{"compound": "Si: the Si(001) surface with 1 Cl and 2 F added, and 1 Si removed, structure 7a7225", "method": "PBEsol", "relative energy (starting structure = 0) [eV]": 0.39}
{"compound": "HfO2: monoclinic HfO2 with 1 C and 4 H added, in charge state +2, structure 37822d", "method": "PBEsol", "relative energy (starting structure = 0) [eV]": -4.55}
{"compound": "In2O3: In2O3 with 1 Ga, 1 O and 1 H added, and 1 In removed, in charge state +1, structure 4b1d72", "method": "PBEsol", "relative energy (starting structure = 0) [eV]": -0.54}
{"compound": "Al2O3: α-Al2O3 with 2 N added and 1 O removed, in charge state −2, structure 751420", "method": "PBEsol", "relative energy (starting structure = 0) [eV]": 0.19}
{"compound": "GaN: GaN with 1 Al and 2 H added, and 1 Ga removed, in charge state +2, structure 2b1288", "method": "r²SCAN", "relative energy (starting structure = 0) [eV]": -0.34}
{"compound": "MgO: MgO with 4 H added and 1 Mg removed, in charge state +2, structure 238b28", "method": "PBEsol", "relative energy (starting structure = 0) [eV]": -0.81}
{"compound": "SiC: 4H-SiC with 2 C and 3 O added, in charge state −1, structure 71b8a5", "method": "PBEsol", "relative energy (starting structure = 0) [eV]": -5.12}
{"compound": "Cu: the Cu(100) surface with 2 Cu and 1 Si added, structure 8ec272", "method": "PBEsol", "relative energy (starting structure = 0) [eV]": -0.47}
{"compound": "BN: monolayer hexagonal BN with 3 Si added, structure 939117", "method": "PBEsol", "relative energy (starting structure = 0) [eV]": -6.71}
{"compound": "Ge: germanium with 4 O and 1 Sn added, and 1 Ge removed, structure 43a5a6", "method": "PBEsol", "relative energy (starting structure = 0) [eV]": -0.02}
{"compound": "SiO2: α-quartz with 1 O and 1 P added, and 1 Si removed, in charge state +1, structure b6f002", "method": "PBEsol", "relative energy (starting structure = 0) [eV]": -2.35}
{"compound": "WS2: monolayer WS2 with 1 O and 2 H added, and 2 W removed, structure 94adc2", "method": "PBEsol", "relative energy (starting structure = 0) [eV]": -2.01}
{"compound": "MoS2: monolayer MoS2 with 1 Cl and 1 H added, and 1 S removed, structure fb4b77", "method": "PBEsol", "relative energy (starting structure = 0) [eV]": -0.42}
{"compound": "ZrO2: monoclinic ZrO2 with 2 H added, structure 88c297", "method": "PBEsol", "relative energy (starting structure = 0) [eV]": -1.84}
{"compound": "single-layer WSe₂ after addition of 1 Au, 1 F and 2 W and removal of 3 Se (structure 686846)", "method": "r²SCAN", "relative energy (starting structure = 0) [eV]": -5.42}
{"compound": "InP: InP with 1 Si and 2 H added, and 2 In removed, structure c06120", "method": "r²SCAN", "relative energy (starting structure = 0) [eV]": -0.28}
{"compound": "TiN: the TiN(001) surface with 3 Al added and 1 N removed, structure 376465", "method": "PBEsol", "relative energy (starting structure = 0) [eV]": 1.68}
{"compound": "AlN: AlN with 1 Ge, 1 O and 1 H added, and 1 Al and 2 N removed, structure ae5b60", "method": "r²SCAN", "relative energy (starting structure = 0) [eV]": -1.17}